DFT results

Within transition-state theory on r²SCAN+rVV10, the reaction [C2H5S]* + Hf(NMe2)4 → NMe2* + [C2H5S]Hf(NMe2)3 (Hf(NMe2)4 = tetrakis(dimethylamido)hafnium) at a full inhibitor layer of ethanethiol (bound by EtSH → C2H5S* + ½ H2; 6.1 per nm²), less one molecule per cell, on Cu(111) (clean surface) (10 Pa gas pressure, 1.48 nm² cell) (remark: not checked against measurements; from a constrained structure, not a true saddle; with estimated vibrations) is found to have a log10(ν / s⁻¹) of the reaction out of the adsorbed state at 250 °C of 9.9 and a log10[k(250 °C)/s⁻¹] for the adsorbed precursor state reacting of -8.2.
aqueous Si-O scission with H2SO4 as the etching species (Si(OSiH3)F2-OSiH3 cluster for SiO2) (associative reaction path, 1 M etchant as a preformed complex, 3 added explicit waters) was studied in ωB97M-V/C-PCM//B3LYP-D4 (remark: this method missed its lab check), where its effective activation Gibbs energy at 25 °C (maximum rise above the lowest preceding minimum, reactants included) equals 72.9 kJ mol⁻¹ and its log10 of the per-bond transition state theory rate in s⁻¹ at 25 °C with 1 M preformed etchant complex equals 0.0.
The point defect C_{O} in HfO2 in #29 (charge +3, spin 1/2, on the O site with 4 Hf at a mean 2.18 Å, about C1 symmetry, nucleus: Hf with 7 O at 2.02 to 2.28 Å, 3.21 Å from the atom with the most spin) was studied in PBEsol on HSE06 geometries (remark: the electron may be partly the host's own; the isotropic part lacks core polarization), where its ¹⁷⁷Hf Fermi contact hyperfine interaction equals 33.9 MHz and its dipolar ¹⁷⁷Hf hyperfine coupling constant T (A∥ = a_iso + 2T) equals 2.12 MHz.
An In atom (bonded to 5 O at 2.07 to 2.21 Å) in amorphous InGaZnO4 of low density (5.53 g/cm³) (defect-free, quenched sample 3) was studied in r²SCAN with semicore states (remark: such values missed their lab check, which had only other elements; a learned potential made the glass), where its indium-115 quadrupolar coupling C_Q equals 331 MHz.
substitutional Pt at a top-layer Si site of the Si-terminated IrSi(011) surface (axes chosen so that b < a < c) was studied in r²SCAN+rVV10 on rescaled rev-vdW-DF2 geometries (remark: the same calculation in rev-vdW-DF2 missed its lab check on pure metals), where its energy to replace one silicon atom with platinum using the elemental solids as reservoirs equals 2.17 eV.
Ti(NH)I(ads) → TiI(ads) + NH(ads) on mixed-terminated (N/Ti) TiN(100) was studied in harmonic transition-state theory on optB88-vdW//rev-vdW-DF2 (remark: the same calculation in rev-vdW-DF2 missed its lab check on barriers), where its lg(k_fwd/s⁻¹) at 200 °C equals -14.2, its lg(k_fwd/s⁻¹) at 300 °C equals -9.5, its lg(k_fwd/s⁻¹) at 400 °C equals -6.2 and its lg(k_rev/s⁻¹) at 300 °C, site-normalised, unit coverages equals 10.7.
the third transition state in the aqueous cleavage of the Si-Sb bond of SiH2(OH)-SbH2 (a cluster model of antimony-doped silicon) by HF2⁻ (3 further explicit waters, etchant at 1 mol/L, associative path; at this point: H transfer) was studied in B3LYP-D4/C-PCM, where its r(Si–Sb_leaving) equals 4.175 Å and its imaginary frequency (absolute value) equals 1321 cm^-1.
Within DLPNO-CCSD(T)/CBS//B3LYP-D4 plus ωB97M-V/SMD solvation, HCl + Si(NH2)4 → NH3 + SiCl(NH2)3 (in water) (in pure water, 1 M undissociated molecules, continuum solvation only) (remark: checked against only a few measurements) is found to have a ΔrG(25 °C) of -54.5 kJ mol⁻¹.
a free-standing (111) slab of polar orthorhombic (Pca21) ZrO2 with 5 cation layers (polarization along c, per 46 Å² cell: 3 H2O on each side, 1 H⁺ removed from the positive side and added to the negative side) was studied in r²SCAN+rVV10 (remark: not checked against measurements), where its average M–(μ_2-OH) bond length at the P− surface equals 2.20 Å, its average QTAIM charge of OH with 2 cation neighbors at the surface with negative polarization charge equals -0.70 e, its average M–H2O bond length for H2O attached to 1 metal center at the P− surface equals 2.37 Å and its average Bader charge of H2O coordinated to 1 cation on the negatively polarized surface equals 0.01 e.
a two-atom system of uncharged Na and Ga in free space (lowest-energy electronic solution found) was studied in scalar-relativistic r²SCAN, where its energy spacing of the two most stable electronic configurations identified at an interatomic distance of 1.5 Å equals 0.63 eV, its energy spacing of the two most stable electronic configurations identified at an interatomic distance of 1.6 Å equals 0.51 eV, its energy spacing of the two most stable electronic configurations identified at an interatomic distance of 1.8 Å equals 0.22 eV, its energy spacing of the two most stable electronic configurations identified at an interatomic distance of 2 Å equals 0.08 eV, its energy spacing of the two most stable electronic configurations identified at an interatomic distance of 2.2 Å equals 0.36 eV and its energy spacing of the two most stable electronic configurations identified at an interatomic distance of 2.4 Å equals 0.40 eV.
a superlattice of alternating (110) layers of perovskite SrTiO3 and CaHfO3 (1 and 1 cation planes in turn, stress-free, space group Ccc2, pseudocubic axes a ≤ b) was studied in DFT (PBEsol) (remark: not checked against measurements; the cell is polar, so this may be a frozen ferroelectric's response; omits the quantum motion that keeps real SrTiO3 non-polar), where its ionic dipole moment per unit volume from formal charges equals 26.2 μC/cm².
Within ωB97M-V//r²SCAN+rVV10, the etch step (*Si)SiHF2 + HF(g) + H2O(g) → *SiH + H2O(g) + SiHF3(g) (HF breaking the last Si-Si back bond, with H2O as the proton's relay) on Si(111) with one H on each top Si atom (1.15 nm^2 surface supercell) (remark: r2SCAN+rVV10 missed its lab check on barriers) is found to have a barrier height measured from the adsorbed state of 1.17 eV, a transition state energy with respect to the separated reactants of 0.38 eV and a reverse barrier from the adsorbed products of 2.18 eV.
Within r²SCAN-D4/SMD//B3LYP-D4, the reaction of the silicon oxynitride model cluster Si(OSiH3)2(NH2)-NHSiH3 with aqueous F⁻ to break the Si–N bond (1 M etchant, 3 more waters treated explicitly, associative channel) (remark: this method missed its lab check; in ωB97M-V/SMD it lies below a neighboring minimum, so is no barrier from that side) is found to have a relative Gibbs energy of TS4 (hydrogen transfer, 25 °C, separated reactants taken as zero) of 30.8 kJ mol⁻¹ and a Gibbs energy change from the isolated reactants to the fifth transition state (H transfer) at 25 °C of 39.2 kJ mol⁻¹.
Within r²SCAN with HSE06 band edges, the point defect Ag_{Si} in sinoite (Si2ON2) is found to have a max. stable charge state q of 1 e and a lowest stable charge state q of -3 e.
the dipolar dissociation (DD) channel e⁻ + SiCl3(SH) → [SH]⁻ + [SiCl3]⁺ + e⁻ (gas phase) was studied in PBE0-D3(BJ)//ωB97X-D3(BJ) (remark: not checked against measurements), where its thermochemical threshold Eth(0 K) equals 9.47 eV.
interstitial Li in amorphous La2O3 (in the +1 charge state, mean over the most stable site of each cell) was studied in r2SCAN meta-GGA (remark: this method missed its lab check; a learned potential made the glass), where its first-neighbour distance of the Li atom equals 1.86 Å.